Formula; Case; Theory; Result
Fe(CH2N4)(OH)(H2O)4²⁺ (aq); "octahedral, sextet, ligand bound by 1 ring N, protonated at ring N; ligand, in any protonation state: tetrazolate"; B3LYP-D4/C-PCM with 12 explicit outer waters; "avg. d(Fe–N_ring) 2.180 Å; mean Fe–OH bond distance 1.869 Å; average Fe–O_w bond distance 2.087 Å; no. of H-bonds donated to outer H₂O 10; number of HOH···solute hydrogen bonds from the outer waters 3"
aqueous [Fe(C3H4N2)(H2O)5]²⁺; "octahedral, quintet, ligand bound by 1 ring N, protonated at ring N; ligand, in any protonation state: pyrazole"; B3LYP-D4/C-PCM with 12 explicit outer waters; "avg. d(Fe–N_ring) 2.128 Å; average Fe–O_w bond distance 2.187 Å; no. of H-bonds donated to outer H₂O 10; number of HOH···solute hydrogen bonds from the outer waters 3"
[Fe(C2H3N3)(H2O)5]³⁺(aq); "octahedral, sextet, ligand bound by 1 ring N, protonated at ring N; ligand, in any protonation state: 1,2,4-triazole"; B3LYP-D4/C-PCM with 12 explicit outer waters; "avg. d(Fe–N_ring) 2.108 Å; average Fe–O_w bond distance 2.045 Å; no. of H-bonds donated to outer H₂O 10; number of HOH···solute hydrogen bonds from the outer waters 2"
[Fe(C3H4N2)2(H2O)4]³⁺(aq); "octahedral, sextet, ligand bound by 2 ring N, protonated at ring N ×2; ligand, in any protonation state: pyrazole"; B3LYP-D4/C-PCM with 12 explicit outer waters; "avg. d(Fe–N_ring) 2.088 Å; average Fe–O_w bond distance 2.042 Å; no. of H-bonds donated to outer H₂O 9; number of HOH···solute hydrogen bonds from the outer waters 1"